Q: What does mBEEF give for intermetallic CaSc2Pt3 (space group No. 123) ([001] axis strained uniaxially by -3%)?
A: The DOS within ~0.2 eV of E_F is 0.534 states/eV per atom.

Q: What does DFT (PBEsol) give for MoGa6 (space group Fm-3m) (remark: doubtful)?
A: The volume per atom is 17 A^3/atom.

Q: What does rev-vdW-DF2 give for Hf4TiSe5Te5 (space group P3m1) (-0.75% uniaxial strain along [1-100])?
A: The volume per atom is 27 A^3/atom.

Q: What does SevenNet-l3i5 (machine-learned potential) give for intermetallic Ru3PtNiAl5 (space group No. 99) (remark: without LO-TO splitting)?
A: The highest phonon wavenumber at q = 0 (without LO–TO splitting) is 373 1/cm.